Computed values

| Formula | Symmetry | Functional | Remark | Formation energy referenced to the P4/mmm phases of LaPt2Au and LaPt2Cu [meV/atom] |
|---|---|---|---|---|
| La3Pt6Cu2Au | C2/m | PBEsol | doubtful: the cell and its end members may not have kept one structure | 3.804 |